First-principles data

formula, symmetry, system, theory, remark, result
FeGeSe, P21/c, -, r2SCAN+SOC, "The undoped crystal's own electrons and holes change the coefficient by 10 μV/K or more up to 10²⁰ per cm³ at 600 K and up to 10²⁰ at 900 K, and the second set's often at heavier doping and lower temperature too. Those values, of which some even have their sign reversed, hang on the gap, and on giving electrons and holes the same relaxation time. r2SCAN usually makes a gap too narrow", "undoped Seebeck coefficient (best conducting, 300 K) -144 μV/K; undoped Seebeck coefficient (best conducting, 600 K) -138 μV/K; undoped Seebeck coefficient (best conducting, 900 K) -254 μV/K; undoped Seebeck coefficient (second, 300 K) -686 μV/K; undoped Seebeck coefficient (second, 600 K) -378 μV/K; undoped Seebeck coefficient (second, 900 K) -115 μV/K"
CaSrSeS, R3m, -, r2SCAN+rVV10, -, isochoric specific heat at 298 K 0.396 J/(g K)
intermetallic ZrCu2Zn, Fm-3m, -, DFT (r2SCAN), -, rms displacement along one axis at 0 K (Zr) 0.038 Å; rms displacement along one axis at 0 K (Cu) 0.048 Å; rms displacement along one axis at 0 K (Zn) 0.044 Å
BaGe6N8, Imm2, p-type conduction, r2SCAN+SOC, -, Seebeck coefficient at 600 K (doping 1e+18 per cm³) 759 μV/K; Seebeck coefficient at 600 K (doping 1e+19 per cm³) 560 μV/K; Seebeck coefficient at 600 K (doping 1e+20 per cm³) 363 μV/K; Seebeck coefficient at 600 K (doping 1e+21 per cm³) 169 μV/K